Calculated properties

amorphous germanium-antimony-sulfur (14 at.% Ge, 37 at.% Sb and 49 at.% S); r2SCAN+rVV10 (remark: a learned potential made the glass); average Born dynamical charge of germanium 2.40 e; average Born dynamical charge of sulfur -2.04 e; average Born dynamical charge of antimony 1.76 e